Calculated properties

crystal, case, method, result
first transition state in the aqueous cleavage of the Ge-O bond of Ge(OH)2F-OGe(OH)3 (a cluster model of GeO2) by H2O2 (keeping its O-O bond), "3 further explicit waters, etchant at 1 mol/L, associative path; at this point: Ge-O forms and H transfer", ωB97M-V/SMD//B3LYP-D4, WBI of the Ge–O bond to the leaving group 0.77; IAO charge on the central Ge atom 1.85 e; q_IAO(leaving O) -0.91 e; Wiberg bond order of the Ge–O bond being formed 0.06
first transition state in the aqueous cleavage of the Ge-O bond of Ge(OH)3-OSiH3 (a cluster model of SiGe's oxide) by H2O2 (keeping its O-O bond), "3 further explicit waters, etchant at 1 mol/L, associative path; at this point: Ge-O forms and H transfer", ωB97M-V/SMD//B3LYP-D4, WBI of the Ge–O bond to the leaving group 0.64; IAO charge on the central Ge atom 1.73 e; q_IAO(leaving O) -0.96 e; Wiberg bond order of the Ge–O bond being formed 0.38
third transition state in the aqueous cleavage of the Ge-O bond of Ge(OH)3-OSiH3 (a cluster model of SiGe's oxide) by H2SO4, "3 further explicit waters, etchant at 1 mol/L, its parts already together, associative path; at this point: H transfer", ωB97M-V/SMD//B3LYP-D4, WBI of the Ge–O bond to the leaving group 0.41; IAO charge on the central Ge atom 1.74 e; q_IAO(leaving O) -0.83 e
first intermediate in the aqueous cleavage of the Ge-O bond of Ge(OGeH3)(OH)2-OGeH3 (a cluster model of GeO2) by H2O2 (keeping its O-O bond), "3 further explicit waters, etchant at 1 mol/L, associative path; at this point: adduct", ωB97M-V/SMD//B3LYP-D4, WBI of the Ge–O bond to the leaving group 0.74; IAO charge on the central Ge atom 1.71 e; q_IAO(leaving O) -0.93 e
second transition state in the aqueous cleavage of the Ge-O bond of GeF3-OSiH3 (a cluster model of SiGe's oxide) by HCl, "3 further explicit waters, etchant at 1 mol/L, its parts already together, associative path; at this point: Ge-O forms and H transfer", ωB97M-V/SMD//B3LYP-D4, WBI of the Ge–O bond to the leaving group 0.65; IAO charge on the central Ge atom 1.70 e; q_IAO(leaving O) -0.94 e
intermediate in the aqueous cleavage of the Ge-O bond of Ge(OH)3-OSiH3 (a cluster model of SiGe's oxide) by HF2⁻, "3 further explicit waters, etchant at 1 mol/L, associative path; at this point: adduct", ωB97M-V/SMD//B3LYP-D4, WBI of the Ge–O bond to the leaving group 0.57; IAO charge on the central Ge atom 1.75 e; q_IAO(leaving O) -0.99 e; Wiberg index of the Ge–F bond just formed 0.43
second intermediate in the aqueous cleavage of the Ge-O bond of Ge(OH)2F-OSiH3 (a cluster model of SiGe's oxide) by acid hydrolysis with H3O⁺, "3 further explicit waters, etchant at 1 mol/L, associative path; at this point: adduct", ωB97M-V/SMD//B3LYP-D4, WBI of the Ge–O bond to the leaving group 0.36; IAO charge on the central Ge atom 1.80 e; q_IAO(leaving O) -0.82 e
TS1 for Ge-O hydrolysis of Ge(OGeH3)(OH)2-OGeH3 (GeO2 cluster model) in water, "3 further explicit waters, in pure water, associative path; at this point: Ge-O forms", ωB97M-V/SMD//B3LYP-D4, WBI of the Ge–O bond to the leaving group 0.73; IAO charge on the central Ge atom 1.73 e; q_IAO(leaving O) -0.95 e; Wiberg bond order of the Ge–O bond being formed 0.17
first transition state (TS1) along the pathway by which H3PO4 breaks the Ge–O bond of Ge(OH)2F-OGe(OH)3 (a cluster representing GeO2) in water, "3 further explicit waters, etchant at 1 mol/L, associative path; at this point: Ge-O forms", ωB97M-V/SMD//B3LYP-D4, WBI of the Ge–O bond to the leaving group 0.78; IAO charge on the central Ge atom 1.84 e; q_IAO(leaving O) -0.93 e; Wiberg bond order of the Ge–O bond being formed 0.08
intermediate in the aqueous cleavage of the Ge-O bond of Ge(OH)3-OSiH3 (a cluster model of SiGe's oxide) by Cl⁻, "3 further explicit waters, etchant at 1 mol/L, associative path; at this point: adduct", ωB97M-V/SMD//B3LYP-D4, WBI of the Ge–O bond to the leaving group 0.58; IAO charge on the central Ge atom 1.63 e; q_IAO(leaving O) -0.99 e; Wiberg index of the Ge–Cl bond just formed 0.46
second transition state in the aqueous cleavage of the Ge-O bond of Ge(OH)2F-OSiH3 (a cluster model of SiGe's oxide) by H2O2 (keeping its O-O bond), "3 further explicit waters, etchant at 1 mol/L, associative path; at this point: H transfer", ωB97M-V/SMD//B3LYP-D4, WBI of the Ge–O bond to the leaving group 0.47; IAO charge on the central Ge atom 1.76 e; q_IAO(leaving O) -0.89 e
the first transition state in the aqueous cleavage of the Ge-O bond of Ge(OH)3-OGeH3 (a cluster model of GeO2) by HF2⁻, "3 further explicit waters, etchant at 1 mol/L, associative path; at this point: Ge-F forms", ωB97M-V/SMD//B3LYP-D4, WBI of the Ge–O bond to the leaving group 0.74; IAO charge on the central Ge atom 1.74 e; q_IAO(leaving O) -0.92 e; Wiberg bond order of the Ge–F bond being formed 0.17
the fourth transition state in the aqueous cleavage of the Ge-O bond of GeCl2(OH)-OGeH3 (a cluster model of GeO2) by water, "3 further explicit waters, in pure water, associative path; at this point: Ge-O breaks", ωB97M-V/SMD//B3LYP-D4, WBI of the Ge–O bond to the leaving group 0.18; IAO charge on the central Ge atom 1.43 e; q_IAO(leaving O) -0.83 e
second intermediate in the cleavage of the Ge–O bond of the GeO2 cluster model Ge(OH)F2-OGe(OH)3 by OH⁻ in aqueous solution, "3 further explicit waters, etchant at 1 mol/L, associative path; at this point: adduct", ωB97M-V/SMD//B3LYP-D4, WBI of the Ge–O bond to the leaving group 0.78; IAO charge on the central Ge atom 1.83 e; q_IAO(leaving O) -0.95 e
first TS in the Ge-O bond-breaking reaction of OH⁻(aq) with the GeO2 model cluster GeCl2(OH)-OGeH3, "3 further explicit waters, etchant at 1 mol/L, associative path; at this point: Ge-O forms and 2 H transfers", ωB97M-V/SMD//B3LYP-D4, WBI of the Ge–O bond to the leaving group 0.77; IAO charge on the central Ge atom 1.41 e; q_IAO(leaving O) -0.94 e; Wiberg bond order of the Ge–O bond being formed 0.28
"2nd intermediate of Ge-O scission in GeO2 wet etching (etchant H3PO4, water solvent, cluster model Ge(OH)3-OGeH3)", "3 further explicit waters, etchant at 1 mol/L, associative path; at this point: adduct", ωB97M-V/SMD//B3LYP-D4, WBI of the Ge–O bond to the leaving group 0.40; IAO charge on the central Ge atom 1.74 e; q_IAO(leaving O) -0.78 e